formula  space group  system  functional  remark  result
VSiC2  P3m1  P substitutional on C (P_C) (next to 1 Si and 3 V), 5.56% P doping  DFT (PBEsol)  -  near-Fermi-level density of states (DOS, window half-width ≈ 0.4 eV) 0.495 states/eV per atom; M_tot per cell 0.005 Bohr magnetons; highest spin magnetic moment among all atomic sites 0.001 Bohr magnetons
MgAg  P4/mmm  Au substitutional on Ag (AuAg), +1.5% biaxial strain in the (001) plane, 1/16 doping  optB88-vdW  -  near-Fermi-level density of states (DOS, window half-width ≈ 0.4 eV) 0.302 states/eV per atom
TiTaAl2  C2/m  Zn substitutional on Al (ZnAl) (next to 4 Al, 5 Ta and 3 Ti), 1-in-18 replacement  DFT-LDA  -  near-Fermi-level density of states (DOS, window half-width ≈ 0.4 eV) 0.616 states/eV per atom
ruthenium  Cmcm  -  DFT-LDA  -  near-Fermi-level density of states (DOS, window half-width ≈ 0.4 eV) 0.800 states/eV per atom
CuPt-ordered GaAs0.5Sb0.5  R3m  -  DFT (PBE)  -  near-Fermi-level density of states (DOS, window half-width ≈ 0.4 eV) 0.047 states/eV per atom
TaSi5C6  P3m1  Al substitutional on Si (AlSi) (site 4 of 5), 1-in-20 replacement  GFN1-xTB (tight binding)  -  near-Fermi-level density of states (DOS, window half-width ≈ 0.4 eV) 0.242 states/eV per atom
Ti3AlN4  P3m1  neutral N-site vacancy (VN) (site 3 of 4), cell size N_atoms = 32  DFT (PBEsol)  -  near-Fermi-level density of states (DOS, window half-width ≈ 0.4 eV) 0.549 states/eV per atom
CuAu-type NaBi  -  neutral O interstitial (O_i), cell size N_atoms = 32  DFT (PBEsol)  -  near-Fermi-level density of states (DOS, window half-width ≈ 0.4 eV) 0.382 states/eV per atom
gamma′-TiNi3  -  -  DFT (PBEsol)  doubtful  near-Fermi-level density of states (DOS, window half-width ≈ 0.4 eV) 0.275 states/eV per atom
beta-Ti3Au  Pm-3n  -  WC  -  near-Fermi-level density of states (DOS, window half-width ≈ 0.4 eV) 1.115 states/eV per atom
InAlTe2  R-3m  neutral In-on-Al antisite, 28-atom cell  DFT (PBE)  -  near-Fermi-level density of states (DOS, window half-width ≈ 0.4 eV) 0.263 states/eV per atom
FeCo2Ni  P4/mmm  Cu substitutional on Fe (CuFe), 25% Cu doping  DFT (PBEsol)  -  near-Fermi-level density of states (DOS, window half-width ≈ 0.4 eV) 1.088 states/eV per atom; spin polarisation of the electronic states near the Fermi level -52.19 %; M_tot per cell 22.65 Bohr magnetons; highest spin magnetic moment among all atomic sites 2.559 Bohr magnetons
Au  Fm-3m  neutral C interstitial, 27-atom cell  DFT (PBEsol)  doubtful  near-Fermi-level density of states (DOS, window half-width ≈ 0.4 eV) 0.333 states/eV per atom
Pd5InP  P4/mmm  -  r2SCAN meta-GGA  -  near-Fermi-level density of states (DOS, window half-width ≈ 0.4 eV) 0.196 states/eV per atom
GePbSi2C3Sn  Pm  -  r2SCAN+rVV10  -  near-Fermi-level density of states (DOS, window half-width ≈ 0.4 eV) 0.043 states/eV per atom
TiNbO4  Cm  -  r2SCAN meta-GGA  doubtful  near-Fermi-level density of states (DOS, window half-width ≈ 0.4 eV) 0.373 states/eV per atom